C14 HfOs<sub>2</sub>, uniaxially strained by +1.5% along [11-20] / DFT (r2SCAN) / mean transverse strain ε<sub>trans</sub>: -0.481 %
TlScF<sub>4</sub> in P4/mmm, uniaxially strained by +2% along [001] / DFT (PBEsol) / mean transverse strain ε<sub>trans</sub>: -0.136 %
Ta<sub>3</sub>Nb<sub>2</sub>C<sub>5</sub> in R-3m, uniaxially strained by +2% along [11-20] / DFT (PBEsol) / mean transverse strain ε<sub>trans</sub>: -0.481 %
MoReS<sub>3</sub>Se in P3m1, uniaxially strained by +3% along [1-100] / PBE+D3(BJ) / mean transverse strain ε<sub>trans</sub>: -0.667 %
HfWN<sub>2</sub> in P-6m2, uniaxially strained by +1.2% along [0001] / DFT (PBEsol) / mean transverse strain ε<sub>trans</sub>: -0.248 %
Cs<sub>6</sub>OCl<sub>4</sub> in R-3c, uniaxially strained by -1% along [0001] / DFT (PBEsol) / mean transverse strain ε<sub>trans</sub>: 0.272 %
NbMoCo6 in P-6m2, -3.6% uniaxial strain along [11-20] / DFT (PBE) / mean transverse strain ε<sub>trans</sub>: 1.020 %
Li<sub>2</sub>TaNbO<sub>6</sub> in R-3, uniaxially strained by +0.75% along [1-100] / DFT (PBE) / mean transverse strain ε<sub>trans</sub>: -0.163 %
HfSi<sub>5</sub>N<sub>8</sub> in I-4, uniaxially strained by +0.8% along [001] / DFT (PBEsol) / mean transverse strain ε<sub>trans</sub>: -0.276 %
RbLi₄La in P6/mmm, -1% uniaxial strain along [0001] / DFT (PBEsol) / mean transverse strain ε<sub>trans</sub>: 0.176 %
Al<sub>3</sub>P<sub>2</sub>As in P3m1, uniaxially strained by -1% along [0001] / DFT (PBEsol) / mean transverse strain ε<sub>trans</sub>: 0.221 %
Na<sub>4</sub>LiF<sub>5</sub> in R-3m, uniaxially strained by -0.5% along [0001] / DFT (PBEsol) / mean transverse strain ε<sub>trans</sub>: 0.134 %
Mn<sub>2</sub>Co<sub>3</sub>Ni<sub>3</sub> in P-4m2, uniaxially strained by +1% along [001] / DFT (PBE) / mean transverse strain ε<sub>trans</sub>: -0.330 %
Cu<sub>7</sub>In<sub>3</sub> in C2, uniaxially strained by +1% along [010] / DFT (PBE) (remark: doubtful) / mean transverse strain ε<sub>trans</sub>: -0.292 %
Hf<sub>2</sub>Zr<sub>2</sub>CN<sub>3</sub> in R3m, uniaxially strained by +2% along [0001] / DFT (PBEsol) / mean transverse strain ε<sub>trans</sub>: -0.517 %
CoAl<sub>3</sub> in Pm-3m, uniaxially strained by -3% along [111] / DFT (PBEsol) (remark: doubtful) / mean transverse strain ε<sub>trans</sub>: 0.831 %
GeSi<sub>2</sub>N<sub>4</sub> in R3m, uniaxially strained by +1.2% along [1-100] / DFT (PBE) / mean transverse strain ε<sub>trans</sub>: -0.206 %
TiCoSi in P-62m, uniaxially strained by +2% along [1-100] / DFT (PBEsol) / mean transverse strain ε<sub>trans</sub>: -0.564 %
TiSiC2 in R3m, +2% uniaxial strain along [0001] / DFT (PBE) / mean transverse strain ε<sub>trans</sub>: -0.398 %
Au2CuSn3 in P-3m1, -0.75% uniaxial strain along [0001] / DFT (PBEsol) / mean transverse strain ε<sub>trans</sub>: 0.216 %
BaPbZr<sub>2</sub>O<sub>6</sub> in P4/mmm, uniaxially strained by -1.5% along [110] / DFT (LDA) / mean transverse strain ε<sub>trans</sub>: 0.446 %
MgZnHfSnO6 in R3, +2.4% uniaxial strain along [0001] / DFT (r2SCAN) / mean transverse strain ε<sub>trans</sub>: -0.603 %
lutetium in P6<sub>3</sub>/mmc, uniaxially strained by -0.75% along [0001] / DFT (PBE) / mean transverse strain ε<sub>trans</sub>: 0.127 %
FePt2Ni in P4/mmm, -1.2% uniaxial strain along [001] / DFT (PBE) / mean transverse strain ε<sub>trans</sub>: 0.400 %